DFT results

When hafnium dibromide (HfBr2) (space group P63/mmc) (temperature: 600, bands: hse06, carriers: holes, doping: 19) is calculated with r2SCAN's bands fitted to HSE06's (with spin-orbit coupling), the HSE06 band gap of the underlying bands, including spin–orbit coupling is 0.98 eV. When ZnInSbTe (space group Cc) is calculated with r2SCAN+rVV10, the net magnetization is 0.00 μ_B/atom.